Ca2S4Si (Ama2) by r²SCAN -> m_e* 1.10 mₑ
C6H16Cl2N4O10 (P2_1/c) by r2SCAN+rVV10 -> m_e* 5.00 mₑ
Cl6InNaSr (P-31c) by r2SCAN+rVV10 -> m_e* 0.85 mₑ
O6PmRa2Ru (Fm-3m) by r²SCAN -> m_e* 0.85 mₑ
cubic AgCl6Cs2Sb by r2SCAN+rVV10 -> m_e* 0.37 mₑ
RbSe3Tl (Cmc2_1) by r2SCAN+rVV10 -> m_e* 0.49 mₑ
F6NaSb (Fm-3m) by r²SCAN -> m_e* 0.91 mₑ
CsLiCrO4 (P21/c) by r²SCAN -> m_e* 16.00 mₑ
Cd3CsLiO4 (Cm) by r²SCAN -> m_e* 0.29 mₑ
ScUF6 (Fm-3m) by r2SCAN+U -> m_e* 2.80 mₑ
AuCl2F2Tl (C2/c) by r2SCAN+rVV10 -> m_e* 2.90 mₑ
Cd2IrNa2O6 (C2/m) by r²SCAN -> m_e* 1.50 mₑ
orthorhombic S2Si (Ibam) by r2SCAN+rVV10 -> m_e* 0.91 mₑ
CoN4SrZr2 (Cmcm) by r²SCAN -> m_e* 1.30 mₑ
Tl2PbSiO4 (Pmn21) by r2SCAN+rVV10 -> m_e* 0.77 mₑ
C16H14CaO8 (C2/c) by r2SCAN+rVV10 -> m_e* 9.70 mₑ
RbTbTe2 (R-3m) by r2SCAN+rVV10 -> m_e* 0.48 mₑ
Cs4O4Ru (C2/m) by r2SCAN+rVV10 -> m_e* 13.00 mₑ
6H-perovskite Ba3O9Sb2Zn by r²SCAN -> m_e* 0.33 mₑ
Na3DyBr6 (R3) by r2SCAN+rVV10 -> m_e* 3.70 mₑ
C8H15NO6 (P1) by r2SCAN+rVV10 -> m_e* 12.00 mₑ
ErHP4O12 (P21/c) by r²SCAN -> m_e* 0.55 mₑ
As5Ca4Cu3Zn2 (P6_3/mmc) by r²SCAN -> m_e* 0.19 mₑ
Hg(ClO3)(OH) (Pbcm) by r2SCAN+rVV10 -> m_e* 1.10 mₑ